{"formula": "hydroxylated β-Ga2O3(010), with 5.8 terminal OH and 5.8 bridging OH per nm²", "case": "reaction O-H* + Sn(OMe)4 → O-Sn(OMe)3* + MeOH (first ligand exchange), 1.37 nm² cell", "xc": "transition-state theory on RPBE//r2SCAN+rVV10", "remark": "r2SCAN+rVV10 missed its lab check on barriers; a higher saddle may lie on the way; other bonds change too; the products lie above the transition state", "log10 k (s⁻¹) for barrier crossing from the adsorbed state, 100 °C": 9.6, "log10 k (s⁻¹) for barrier crossing from the adsorbed state, 200 °C": 10.4, "log10 k (s⁻¹) for barrier crossing from the adsorbed state, 300 °C": 10.9, "log10 k (s⁻¹) for barrier crossing from the adsorbed state, 400 °C": 11.3}
{"formula": "Ti(NMe2)4 adsorbed on bare β-Si3N4(0001)", "case": "coverage 0.67 per nm², reacted: split into TiC6H18N3 (on N and Si) and C2H6N (on Si), 1 Ti-N bond opened", "xc": "RPBE-D3//r2SCAN+rVV10", "remark": "not checked against measurements; the surface is metastable, as it has a lower form; other products may be lower", "reactive adsorption energy E_ads vs. gas-phase adsorbate (more negative = stronger binding) [eV]": -6.00}